C6H2B2F2Se4 in P-1, no. 2 / r2SCAN+D3(BJ) / formation energy -0.42 eV atom⁻¹
NbV2P in Cmcm, no. 63 / PET-MAD-S 1.6 (machine-learned potential) / formation energy -0.77 eV atom⁻¹